Calculated properties

DFT-r2SCAN gives InAs (F-43m) (relaxed [111] tensile loading at a fixed hydrostatic pressure of 8 GPa, with the pressurized crystal as the stress and strain reference) a length of the most stretched In–As bond at 12.5% tensile strain of 2.697 Å, a length of the most stretched In–As bond at 15% tensile strain of 2.742 Å, a length of the most stretched In–As bond at 17.5% tensile strain of 2.794 Å, a length of the most stretched In–As bond at 20% tensile strain of 2.849 Å, a length of the most stretched In–As bond at 22.5% tensile strain of 2.902 Å and a length of the most stretched In–As bond at 25% tensile strain of 2.936 Å.